At the rev-vdW-DF2 level, SiMe3F adsorbed on bare Mo(110) (coverage 0.89 per nm², intact) (remark: at best metastable, as a reacted form is lower in r2SCAN+rVV10) shows a shortest bond from adsorbate F to surface Mo of 2.37 Å.

At the RPBE level, F* on clean β-Mo2N(001) (coverage of 0.69 nm⁻²) (remark: the surface is metastable, as it has a lower form; a bond of the surface opens) shows a shortest bond from adsorbate F to surface Mo of 1.94 Å.